According to PET-MAD-S 1.6 (machine-learned potential), Pt at the Ag position (next to 3 La and 6 Mg) in MgLaAg in P31m (substituted fraction x = 1/9) has a substitution energy E_sub of -1.96 eV. At the MS0 level, Pt at the Pd position in PdAu₃Ag₅Sn₃ in P3m1 (substituted fraction x = 1/4) (remark: doubtful: it includes the strain energy of another functional's geometry) shows a substitution energy E_sub of 0.28 eV.